- indium gallium oxide (amorphous, 1 In per 1 Ga), In atom (bonded to 5 O at 2.03 to 2.23 Å), defect-free, melt-quenched sample 5: r2SCAN (remark: such values missed their lab check, which had only other elements; a learned potential made the glass) C_Q(¹¹⁵In) -125 MHz, EFG tensor asymmetry 0.26
- amorphous indium gallium zinc oxide with an atomic ratio of In:Ga:Zn = 1:3:2, In atom (bonded to 6 O at 2.10 to 2.38 Å), defect-free, melt-quenched sample 8: HSE06 on r2SCAN geometries (remark: such values missed their lab check, which had only other elements; a learned potential made the glass) C_Q(¹¹⁵In) -156 MHz
- Ta2O5 (amorphous, 4.7 surface OH per nm²), C atom (in C9H17N2Zr; bonded to H, 2 C and Zr; one of 5 alike) of the adsorbed product of the step O-H* + ZrCp(NMe2)3 → O-Zr(C5H5)(NMe2)2* + HNMe2, θ = 0.79 nm⁻²: r2SCAN+rVV10 (remark: one small patch, and a learned potential made the glass; the surface is metastable, as it has a lower form; the product may have lower forms) C-H bond distance 1.08 angstrom, length of the shortest carbon–carbon bond 1.41 angstrom, longest C–C bond length 1.42 angstrom, C-Zr bond distance 2.54 angstrom, height along the surface normal, measured from the adsorbate-free slab's topmost heavy atom 2.0 angstrom
- amorphous Si3N4 (NH2: 4.3 nm⁻², NH: 4.3 nm⁻²), O atom (in a molecule with no bond to the surface; bonded to C; accepting an H bond from O) of intact adsorbed hexafluoroacetylacetone (enol), θ = 0.86 nm⁻²: r2SCAN+rVV10 (remark: one small patch, and a learned potential made the glass; the surface is metastable, as it has a lower form; at best metastable, as a reacted form is lower) O-C bond distance 1.24 angstrom, acceptor···H separation in the H bond accepted from O–H 1.63 angstrom, height along the surface normal, measured from the adsorbate-free slab's topmost heavy atom 1.8 angstrom
- (10-10) face of α-quartz SiO2 carrying 7.6 vicinal silanol groups per nm², etch step (*O)2SiF2 + HF(g) → (*O)SiF3 + *OH (HF breaking the Si-O back bond; once the site has reacted with 1 HF), A_cell = 1.31 nm²: r2SCAN+rVV10 (remark: not checked against measurements) E_ads of the reactant (negative if bound) -0.75 eV, energy of reaction (infinitely separated reactants to product) -0.37 eV, reaction energy ΔE at the best site identified (product minus isolated reactants) -0.63 eV
- Mo(110), with half a layer of O in threefold hollows (2×1), one impact of a neutral 25 eV Xe atom, incident along the normal, aimed at a point 0.1 Å from the highest Mo atom, on a line that passes 1.77 Å from O 1.1 Å above the top and 1.78 Å from O 1.1 Å above the top, slab at 0 K: r2SCAN (remark: not checked against measurements; one trajectory, not a mean) energy of the relaxed post-impact slab and all outgoing species at rest, relative to the initial slab plus the isolated projectile 0.43 eV
- indium gallium oxide (amorphous, 3 In per 1 Ga), Ga atom (neighbours O at 1.87, 1.93, 1.96 and 1.96 Å; H at 1.73 Å; nearest metal Ga at 3.03 Å; 1.72 Å from the defect) at interstitial H (charge -1; as H on metal; nearest metals Ga at 1.7 Å, In at 2.3 Å, Ga at 2.9 Å, Ga at 3.2 Å and In at 3.3 Å): HSE06 ΔSCF on r2SCAN geometries (remark: not checked against measurements; a learned potential made the glass; usually not the lowest form at this charge; without the cell's charged background, about 0.2 eV higher per unit of positive charge) gallium 2p core-level binding energy minus its mean value in the film without defects -0.64 eV
- (Ga, P) co-doped monoclinic Hf0.5Zr0.5O2 (P21/c) with 9.38% Ga and 9.38% P on the cation sites, zero external stress, random alloy modelled by one Hf13Zr13Ga3P3O64 SQS: r2SCAN+rVV10 (remark: not checked against measurements) VRH bulk modulus 180 GPa, modulus of rigidity (Hill average) 77 GPa
- clean Si(111)-2×2 adatom surface, reaction H2S(g) → SH* + H* (dissociative adsorption; SH goes to the Si adatom and H to the Si rest atom) at an adatom and the nearest rest atom (bare Si and bare Si), in-plane supercell area 1.54 nm²: transition-state theory on r2SCAN+rVV10 (remark: this method missed its lab check on barriers) log10 r (r in s⁻¹ per free site), from the gas phase at 1 Torr and 400 °C 4.5, log10 r (r in s⁻¹ per free site), from the gas phase at 1 Torr and 600 °C 4.0, log10 r (r in s⁻¹ per free site), from the gas phase at 1 Torr and 800 °C 3.7, log10 r (r in s⁻¹ per free site), from the gas phase at 1 Torr and 1000 °C 3.5
- Si0.5Ge0.5(100), with OH on each dimer's Si and H on its Ge, on alternate sides of the row, band of the antisymmetric Hf-N stretch of N bonded to two C and Hf (mixed with the rock of CH3 bonded to N; symmetric N-C stretch of CH3 bonded to N; 2 modes per cell) at the reacting site after the step O-H* + Hf(NMe2)4 → O-Hf(NMe2)3* + HNMe2, 1.2 nm² cell: PBEsol (remark: one random arrangement of the alloy; the product may have lower forms) mean internuclear distance r of the bonds taking part in the stretch 2.020 angstrom
- inward diffusion of Cl at the Ni-terminated δ-Ni2Si(100) surface, axes b < a < c, 1.9 Cl atoms/nm², from its most stable site on the surface to that 2.15 to 4.3 Å deep: r2SCAN+rVV10 + harmonic transition-state theory on rescaled rev-vdW-DF2 geometries and vibrations (remark: not checked against measurements; a whole plane shifted sideways, so it may depend on the slab's size; the saddle leads to a state with a displaced host atom) base-10 logarithm of the rate constant in s⁻¹ at 200 °C -75.2, base-10 logarithm of the rate constant in s⁻¹ at 300 °C -60.0, base-10 logarithm of the rate constant in s⁻¹ at 400 °C -49.2
- EtSH adsorbed on bare monoclinic ZrO2(001), molecular adsorption, coverage 0.93 nm⁻²: ωB97M-V//r2SCAN+rVV10 (remark: not checked against measurements; the surface is metastable, as it has a lower form; at best metastable, as a reacted form is lower in r2SCAN+rVV10) adsorption energy, defined as E(adsorbate/surface) − E(surface) − E(free adsorbate) -1.16 eV
- P42/nmc tetragonal ZrO2, Al on 12.5% of cation sites, compensating O vacancies on 3.12% of O sites, +2% biaxial strain relative to the polar phase's (001) plane, lowest-energy orientation for this phase, one Zr28Al4O62 SQS cell: r2SCAN+rVV10 (remark: not checked against measurements; the tetragonal cell is distorted, and is tetragonal only on average) pseudocubic short-axis length 5.007 angstrom, intermediate pseudo-cubic cell parameter 5.127 angstrom, longest pseudocubic axis 5.348 angstrom
- thermal ALD of CuAl on Al/Cu-terminated η2-CuAl(001) (axes b < c < a) from [CuI]3, then Al(CH3)2Cl, then H2, doses: 10 Pa for 2 s then 100 Pa for 10 s then 100 Pa for 10 s, with 5 s purges: a mean-field microkinetic model on rev-vdW-DF2 (worse than guessing on published processes) (remark: this model missed its lab check; growth may be false or begin too cold, as the functionals may put it too far downhill; growth from the precursor alone may be false; saturation is unsure, as dense layers rebuild the surface; by-products leave only because the model's crowding weakens their binding; unlimited, CVD-like growth from an endless supply of gas, off the film's composition, with solid C favoured; not yet steady) net growth per cycle (GPC) of Al at 200 °C 0.00 atoms/nm², net growth per cycle (GPC) of Cu at 200 °C 90 atoms/nm²
- thermal ALD of Ir on Ir(100) from IrCp(CO)2, then H2, doses: 10 Pa for 2 s then 100 Pa for 10 s, with 5 s purges: a mean-field microkinetic model on rev-vdW-DF2 (worse than guessing on published processes) (remark: this model missed its lab check; the precursor already loosens a ligand as it lands; the model has no sink for the precursor's carbon, so any that stays limits growth; the precursor may go on decomposing, so the real window may end far lower; the film may be impure) minimum temperature of the ALD window, scanned from 50 to 400 °C 275 °C
- amorphous MgSiO3, one He atom, at one cell's lowest site, centred 2.52 Å from the nearest atom of the undisturbed glass, closest contact He to Mg 2.49 Å: r2SCAN on r2SCAN+rVV10 geometries (remark: not checked against measurements; a learned potential made the glass; bonds of the glass change) dissolution energy (referenced to the free gas, negative if favorable) 0.01 eV
- ferroelectric o-phase (Pca21) Hf0.5Zr0.5O2 (001) layer between two grounded O-terminated IrO2 (100) contacts, 8 cation planes thick, ordered alloy, rutile IrO2 strained to fit the film, abrupt single-domain model, polarization counted from cubic fluorite, with 1/2 O added and 1/2 H added for each outermost cation at its top interface, at the bottom electrode: PBEsol with a finer k-mesh on r2SCAN+rVV10 geometries (remark: the same calculation in r2SCAN+rVV10 missed its lab check; sensitive to spin; includes any change in the interface's bonding) ΔΦ_B for electrons (P away from electrode − P toward electrode) 1.83 eV
- HfO4Zr (space group P21, No. 4), substitutional Pb on the Zr site, ordered alloy: HSE06 (remark: spin-orbit coupling matters here, and is left out; the host's gap may be too narrow) transition level ε(0/−2) measured from the VBM 3.04 eV, transition level ε(0/−2) measured down from the CBM 2.70 eV
- wz-ZnS with a cation-site Mg concentration of 33.3%, zero external stress, single Zn32Mg16S48 SQS cell, concerted ferroelectric switching via layered hexagonal geometry: r2SCAN+rVV10 (remark: not checked against measurements) energy barrier to polarisation reversal, ΔE_b 253.4 meV per formula unit, energy of the switched state referenced to the as-built state, dopants staying on the same sites 0.1 meV per formula unit
- Si in place of Hf at the 180° domain wall on (010) in polar orthorhombic (Pca21) Hf0.5Zr0.5O2, with the tetragonal pattern reversed and the polar layers in register, which is locally Pbca, cations ordered in planes that alternate along c, at +1% biaxial strain across the polar axis, charge 0, defect at (0, 0, 0) of the non-polar parent's cell, one defect per 53 Å² of wall, wall moving with oxygen crossing the cation plane: PBEsol on r2SCAN+rVV10 geometries (remark: not checked against measurements; a lower path may be missing) E_b (wall step through the defect, easier direction) 0.684 eV, activation energy of the single wall step that crosses the defect, taken in the harder direction 1.083 eV, E_a for domain-wall motion past the defect (overall, easy direction) 1.254 eV, overall DW propagation barrier across the defect site (harder direction) 1.254 eV
- rutile TiO2 with 1 Ce for Ti in 16 formula units, stress-free, space group Cm, the ideal rutile cell's axes a ≤ b, single domain at 0 K and fixed strain: PBEsol (remark: the same calculation in r2SCAN+rVV10 missed its lab check; the rutile cell can't hold a distortion that may lower it; a very soft mode makes the permittivity uncertain along one axis; functionals disagree over twofold along one direction; functionals disagree on how polar it is; the cell is polar, so this may be a frozen ferroelectric's response; its symmetry isn't settled; undoped rutile TiO2 comes out much too soft) minimum principal static relative permittivity 170, lower bound on the middle principal static permittivity 240, ε_static (largest eigenvalue) 640
- indium gallium oxide (amorphous, 2 In per 1 Ga), O atom (neighbours Ga at 1.86 Å (which has 4 O), In at 2.10 Å (5 O), In at 2.14 Å (6 O)), defect-free, melt-quenched sample 8: r2SCAN ΔSCF (remark: not checked against measurements; a learned potential made the glass) oxygen 1s core-level binding energy minus its mean value in the film without defects -0.12 eV
- wurtzite AlN (space group P63mc, No. 186), pair made of substitutional Hf on the Al site and substitutional Hf on the Al site, charge -1, spin 1/2, about Cs symmetry, nucleus: Al with 4 N at 1.86 to 1.90 Å, 3.3 Å from the atom with the most spin, mean of 2 alike: DD-PBE0 on HSE06 geometries (remark: the isotropic part lacks core polarization) ²⁷Al isotropic hyperfine coupling constant 17.3 MHz, axial part b of the aluminum-27 hyperfine interaction (A∥ = A_iso + 2b) 1.31 MHz
- alpha-GaN, substitutional Bi on the Ga site, direction-averaged, defect charge +2, carrier-phonon scattering not included: HSE06 (partly with r2SCAN force constants) + T-matrix and Boltzmann transport (remark: the same calculation in r2SCAN missed its lab check on dopants that give free carriers; the defect's scattering is probably a little low; from a small supercell, whose images affect the defect strongly) defect concentration n_d that lowers κ_L by 10% at room temperature 3.3e+18 per cm³, defect concentration n_d that lowers κ_L by 50% at room temperature 5.4e+19 per cm³
- polar orthorhombic HfO2 (space group Pca21, No. 29), substitutional In on the Hf site, charge 0, spin 1/2, about C1 symmetry, nucleus: Hf with 7 O at 2.05 to 2.20 Å, 2.14 Å from the atom with the most spin: HSE06 (remark: a lower, rearranged state exists; the electron may be partly the host's own; the isotropic part lacks core polarization) ¹⁷⁷Hf HFC principal value A_ii (lowest in magnitude) -10.2 MHz, ¹⁷⁷Hf A-tensor eigenvalue of intermediate magnitude -10.2 MHz, ¹⁷⁷Hf principal hyperfine coupling constant (largest in magnitude) -11.1 MHz
- gas-phase ligand exchange Ti(N(CH3)2)4 + Al(CH3)2Cl → Ti(N(CH3)2)3Cl + Al(N(CH3)2)(CH3)2: transition-state theory with Eckart tunneling on r2SCAN-D4//ωB97X-D3(BJ) (remark: not checked against measurements; a lower saddle may exist; overstated, as the saddle lies below the reactants) log₁₀ of the rate coefficient in cm³ molecule⁻¹ s⁻¹ at 100 °C in the high-pressure limit -9.6, log₁₀ of the rate coefficient in cm³ molecule⁻¹ s⁻¹ at 200 °C in the high-pressure limit -9.6, log₁₀ of the rate coefficient in cm³ molecule⁻¹ s⁻¹ at 300 °C in the high-pressure limit -10.3, log₁₀ of the rate coefficient in cm³ molecule⁻¹ s⁻¹ at 400 °C in the high-pressure limit -11.1
- binding of C3H2O4²⁻ to [Ru(C3H2O4)2(H2O)2]⁻ in water to give [Ru(C3H2O4)3]³⁻ and 2 H2O, ligand, in any protonation state: malonate: LC-ωPBE-D3(BJ)/SMD//B3LYP-D4 with no outer waters (remark: the same calculation in ωB97M-V/SMD missed its lab check; the method's mean absolute error on like measurements is 10.4 log units) log10 of the stability constant at 25 °C 13.3
- Nb4N3 (space group I4/mmm), H trapped at a vacancy of Nb, the lowest of the inequivalent Nb sites, H next to 5 Nb: r2SCAN closest H-Nb contact 2.05 angstrom, H–vacancy distance (vacancy on the nearest ideal Nb site) 2.07 angstrom
- wet-etch step in which HF2⁻, with NH4⁺ present, breaks the Si-Si bond of SiF2-Si on an edge of a ten-atom silicon cluster terminated by H (cluster model of the (100) Si face), in aqueous solution, associative mechanism, 3 additional explicit waters, preformed etchant complex at 1 mol/L: ωB97M-V/SMD//B3LYP-D4 (remark: this method missed its lab check; no saddle was found, so a constrained structure stands in for it) TS2 electronic energy referenced to the free reactants (Si-Si bond-breaking step) -17.9 kJ/mol
- SiH2I2* → SiH2I* + I* step on a CoSi(100) slab with Co/Si termination and 2.6 acac per nm² already adsorbed, 1.56 nm² cell, acac: acetylacetonate: rev-vdW-DF2 r(I···Si) of the scissile bond in the transition structure 3.36 angstrom, TS imaginary mode frequency with a frozen slab (absolute value) 53 1/cm, Bader charge on the adsorbate in the transition state (net) -0.44 e, change in forward activation energy on including zero-point energy -0.01 eV
- amorphous indium gallium zinc oxide with an atomic ratio of In:Ga:Zn = 4:1:1, Ga atom (bonded to 5 O; 3.70 Å from the defect) at interstitial H (charge -1; as a hydroxyl; nearest metals In at 2.5 Å, In at 2.5 Å, Zn at 2.5 Å, In at 2.8 Å and In at 3.0 Å): LAK on r2SCAN geometries (remark: such values missed their lab check; a learned potential made the glass; metals trap two of the electrons, and in HSE06 such forms are almost never as stable as charge +1; includes a lasting rearrangement of the glass; the sign means little, as η is near 1) ⁷¹Ga NMR quadrupolar coupling parameter C_Q -17.6 MHz
- a free-standing (101) film of 6 cation layers cut from tetragonal (P42/nmc) ZrO2, indexed on a 3.6 × 3.6 × 5.2 Å cell, bare, doped with 1 Mg for Zr and 1 O vacancy per 45 Å² cell, dopants in the second cation layer: r2SCAN+rVV10 (remark: not checked against measurements) Mg doping energy relative to NaCl-structure MgO as reactant and monoclinic ZrO2 as product 0.366 eV per Mg, change in vacuum-level offset upon doping (face nearer the dopants minus far face) -0.96 eV